DFT results

L21 MnCo₂Al, magnesium substituting for manganese, substituted fraction x = 1/8; MACE-MPA-0 (machine-learned potential); substitution energy 0.75 eV
Ca2Ta2O7 (space group C2/m), Zr substituting for Ta, 1 in 6; DFT-PBEsol; substitution energy 1.98 eV
intermetallic Ru₃Sn₇ (space group Im-3m), iron substituting for tin (7-fold site), substituted fraction x = 1/28; DFT (LDA) (remark: doubtful: it includes the strain energy of another functional's geometry); substitution energy 2.17 eV
Ba3Au8Sn3 (space group P-1), Al substituting for Sn (5-fold site), 1 in 6; DFT-PBEsol; substitution energy -0.09 eV
intermetallic Nb₃Au (space group Pm-3n), molybdenum substituting for gold, substituted fraction x = 1/8; DFT-HSE06; substitution energy -0.56 eV
ordered HfS₀.₅Se₁.₅, antimony substituting for selenium (site 1 of 3) in a sheet, substituted fraction x = 1/18; DFT-PBEsol (remark: doubtful); substitution energy 2.60 eV
Mg₄Ir₂GeSi (space group P-6m2), bismuth substituting for germanium, substituted fraction x = 1/4; MS-B86bl (remark: doubtful: it includes the strain energy of another functional's geometry); substitution energy 1.68 eV
sodium magnesium antimonide (NaMgSb) (space group P4/nmm), tellurium substituting for antimony, substituted fraction x = 1/16; DFT-PBEsol; substitution energy -0.13 eV
GaAl₄AsSb₄ (space group R3m), tellurium substituting for antimony (site 3 of 4), substituted fraction x = 1/28; DFT-r2SCAN (remark: doubtful); substitution energy -0.07 eV
hafnium zirconium titanium nitride (HfZr₃TiN₅) (space group I4mm), sulfur substituting for nitrogen (next to 4 Hf and 2 Zr), substituted fraction x = 1/25; r²SCAN+D3(BJ); substitution energy 2.73 eV
lead dioxide (space group Pnma), hydrogen substituting for oxygen (4-fold site), substituted fraction x = 1/16; DFT-HSE06; substitution energy 1.49 eV
A15 trimolybdenum silicide, rhenium substituting for silicon, substituted fraction x = 1/8; rev-vdW-DF2 (remark: doubtful: it includes the strain energy of another functional's geometry); substitution energy 1.87 eV
RhSbSe (space group P2₁3), tin substituting for antimony, substituted fraction x = 1/16; PET-OMAD-S (machine-learned potential); substitution energy 0.19 eV
intermetallic La₃Ni₄Ga₂ (space group C2/m), cadmium substituting for gallium, substituted fraction x = 1/6; DFT-r2SCAN; substitution energy 1.11 eV
intermetallic Ti₃Pd₅ (space group P4/mmm), tin substituting for palladium (next to 2 Pd and 8 Ti), substituted fraction x = 1/20; DFT-PBEsol; substitution energy 0.12 eV
cadmium mercury sulfide (Cd₂HgS₃) (space group Cm), phosphorus substituting for sulfur (site 2 of 6), substituted fraction x = 1/18; DFT-HSE06 (remark: doubtful: it includes the strain energy of another functional's geometry); substitution energy 2.71 eV
Al₂S₂ClBr (space group Cm), tellurium substituting for sulfur (site 2 of 2), substituted fraction x = 1/12; MACE-MPA-0+D3(BJ) (machine-learned potential); substitution energy 1.49 eV
WMoSSe₃ (space group Pmm2), phosphorus substituting for sulfur, substituted fraction x = 1/8; rVV10; substitution energy 1.61 eV
intermetallic Mo₂Ir₅Pt (space group Amm2), niobium substituting for molybdenum (site 2 of 2), substituted fraction x = 1/8; GAM (remark: doubtful: it includes the strain energy of another functional's geometry); substitution energy -1.18 eV
copper cadmium indium oxide (CuCd₆InO₈) (space group P-42m), zinc substituting for cadmium (site 3 of 3), substituted fraction x = 1/12; DFT-r2SCAN; substitution energy -0.94 eV
intermetallic Pt₇In (space group Fm-3m), lead substituting for indium, substituted fraction x = 1/4; r²SCAN+SOC (remark: doubtful: it includes the strain energy of another functional's geometry); substitution energy 1.54 eV
intermetallic Ca₂PtAu (space group Amm2), zirconium substituting for calcium (next to 4 Au and 3 Pt), substituted fraction x = 1/12; r²SCAN+SOC (remark: doubtful: it includes the strain energy of another functional's geometry); substitution energy 0.46 eV
CuBSSe (space group I2₁2₁2₁), silicon substituting for boron, substituted fraction x = 1/10; r²SCAN+rVV10; substitution energy 1.65 eV
wurtzite-stannite copper zinc germanium sulfide, arsenic substituting for sulfur (site 1 of 3), substituted fraction x = 1/16; DFT (LDA) (remark: doubtful: it includes the strain energy of another functional's geometry); substitution energy 1.67 eV